{"formula": "Mn3MgY4O12", "sg": "P-1, No. 2", "xc": "r²SCAN+U", "elastic constant (C44) [GPa]": 115, "elastic constant (C55) [GPa]": 88.6, "elastic constant (C66) [GPa]": 87.8, "elastic constant (C14) [GPa]": 1.0, "elastic constant (C15) [GPa]": -4.6, "elastic constant (C16) [GPa]": -1.6}
{"formula": "Rb2MnP2S6", "sg": "P21/c", "xc": "r²SCAN+rVV10", "elastic constant (C46) [GPa]": 1.2}
{"formula": "α-ditin pyrophosphate", "xc": "DFT (r2SCAN)", "elastic constant (C44) [GPa]": 22.0, "elastic constant (C55) [GPa]": 28.9, "elastic constant (C66) [GPa]": 44.2, "elastic constant (C15) [GPa]": 5.0, "elastic constant (C25) [GPa]": 2.3, "elastic constant (C35) [GPa]": 19.1}
{"formula": "Ru2MgSb2", "sg": "I4/mmm, No. 139", "xc": "DFT (r2SCAN)", "remark": "elastically unstable", "elastic constant (C11) [GPa]": 128, "elastic constant (C12) [GPa]": 124, "elastic constant (C13) [GPa]": 78.8, "elastic constant (C33) [GPa]": 174, "elastic constant (C44) [GPa]": -6.8, "elastic constant (C66) [GPa]": 52.9}
{"formula": "InK3Cl6", "sg": "P2_1/c, No. 14", "xc": "r²SCAN+rVV10", "elastic constant (C11) [GPa]": 37.0, "elastic constant (C12) [GPa]": 17.3, "elastic constant (C13) [GPa]": 13.0, "elastic constant (C22) [GPa]": 31.9, "elastic constant (C23) [GPa]": 14.8, "elastic constant (C33) [GPa]": 34.9}
{"formula": "Ti2RuS4", "sg": "C2/m", "xc": "DFT (r2SCAN)", "elastic constant (C44) [GPa]": 74.2, "elastic constant (C55) [GPa]": 77.1, "elastic constant (C66) [GPa]": 77.5, "elastic constant (C15) [GPa]": -10.7, "elastic constant (C25) [GPa]": 16.3, "elastic constant (C35) [GPa]": 34.2}
{"formula": "TiMg2GeN4", "sg": "Pmn2_1, No. 31", "xc": "DFT (r2SCAN)", "elastic constant (C44) [GPa]": 81.0, "elastic constant (C55) [GPa]": 79.8, "elastic constant (C66) [GPa]": 59.7}
{"formula": "Mg3In2Se6", "sg": "R3", "xc": "r²SCAN+rVV10", "elastic constant (C15) [GPa]": -0.1}
{"formula": "BiSn4Sb3", "sg": "Pm-3m, No. 221", "xc": "r²SCAN+rVV10", "elastic constant (C11) [GPa]": 137, "elastic constant (C12) [GPa]": 20.0, "elastic constant (C44) [GPa]": 17.7}
{"formula": "CuErP2", "sg": "Pnma, No. 62", "xc": "DFT (r2SCAN)", "elastic constant (C44) [GPa]": 75.8, "elastic constant (C55) [GPa]": 70.6, "elastic constant (C66) [GPa]": 69.0}
{"formula": "SrZn2F6", "sg": "C2/m", "xc": "DFT (r2SCAN)", "elastic constant (C46) [GPa]": 6.2}
{"formula": "In3Cu2IrMg3", "sg": "P-62m, No. 189", "xc": "DFT (r2SCAN)", "elastic constant (C11) [GPa]": 145, "elastic constant (C12) [GPa]": 55.8, "elastic constant (C13) [GPa]": 56.3, "elastic constant (C33) [GPa]": 101, "elastic constant (C44) [GPa]": 28.6}
{"formula": "Fe2YO4", "sg": "C2/m, No. 12", "xc": "r²SCAN+U", "elastic constant (C11) [GPa]": 237, "elastic constant (C12) [GPa]": 124, "elastic constant (C13) [GPa]": 129, "elastic constant (C22) [GPa]": 238, "elastic constant (C23) [GPa]": 121, "elastic constant (C33) [GPa]": 215}
{"formula": "Al2Mn", "sg": "C2/c, No. 15", "xc": "DFT (r2SCAN)", "elastic constant (C44) [GPa]": 44.5, "elastic constant (C55) [GPa]": 73.2, "elastic constant (C66) [GPa]": 78.2, "elastic constant (C15) [GPa]": 10.3, "elastic constant (C25) [GPa]": -15.7, "elastic constant (C35) [GPa]": -11.4}
{"formula": "Sr4PdZn3", "sg": "Pmm2", "xc": "DFT (r2SCAN)", "elastic constant (C11) [GPa]": 40.0, "elastic constant (C12) [GPa]": 21.5, "elastic constant (C13) [GPa]": 23.7, "elastic constant (C22) [GPa]": 51.5, "elastic constant (C23) [GPa]": 22.7, "elastic constant (C33) [GPa]": 32.1}
{"formula": "ZrTeS2", "sg": "P2_1/m, No. 11", "xc": "r²SCAN+rVV10", "elastic constant (C46) [GPa]": -0.9}
{"formula": "AlLuB4", "sg": "Pbam, No. 55", "xc": "DFT (r2SCAN)", "elastic constant (C44) [GPa]": 104, "elastic constant (C55) [GPa]": 104, "elastic constant (C66) [GPa]": 233}
{"formula": "Sn2In8Au", "sg": "C2/m, No. 12", "xc": "DFT (r2SCAN)", "elastic constant (C44) [GPa]": 8.3, "elastic constant (C55) [GPa]": 8.5, "elastic constant (C66) [GPa]": 8.9, "elastic constant (C15) [GPa]": 0.3, "elastic constant (C25) [GPa]": -3.3, "elastic constant (C35) [GPa]": 1.2}
{"formula": "Al5Pd2Ca", "sg": "Immm, No. 71", "xc": "DFT (r2SCAN)", "elastic constant (C11) [GPa]": 123, "elastic constant (C12) [GPa]": 64.7, "elastic constant (C13) [GPa]": 56.8, "elastic constant (C22) [GPa]": 153, "elastic constant (C23) [GPa]": 74.0, "elastic constant (C33) [GPa]": 146}
{"formula": "diyttrium trisulfide (Y2S3)", "sg": "C2/m, No. 12", "xc": "r²SCAN+rVV10", "elastic constant (C11) [GPa]": 108, "elastic constant (C12) [GPa]": 26.7, "elastic constant (C13) [GPa]": 31.3, "elastic constant (C22) [GPa]": 113, "elastic constant (C23) [GPa]": 32.6, "elastic constant (C33) [GPa]": 83.3}
{"formula": "C10H14N2NiO6", "sg": "P2_1, No. 4", "xc": "r²SCAN+rVV10", "elastic constant (C46) [GPa]": -0.9}
{"formula": "HfOSe", "sg": "P2_13, No. 198", "xc": "DFT (r2SCAN)", "elastic constant (C11) [GPa]": 215, "elastic constant (C12) [GPa]": 104, "elastic constant (C44) [GPa]": 65.3}
{"formula": "Ni4MnY2P3", "sg": "P-4m2, No. 115", "xc": "DFT (r2SCAN)", "elastic constant (C11) [GPa]": 238, "elastic constant (C12) [GPa]": 92.4, "elastic constant (C13) [GPa]": 117, "elastic constant (C33) [GPa]": 200, "elastic constant (C44) [GPa]": 83.6, "elastic constant (C66) [GPa]": 68.5}
{"formula": "Ni2BaSb2", "sg": "C2/m, No. 12", "xc": "DFT (r2SCAN)", "elastic constant (C44) [GPa]": 37.3, "elastic constant (C55) [GPa]": 30.9, "elastic constant (C66) [GPa]": 20.2, "elastic constant (C15) [GPa]": -13.6, "elastic constant (C25) [GPa]": 5.6, "elastic constant (C35) [GPa]": -2.6}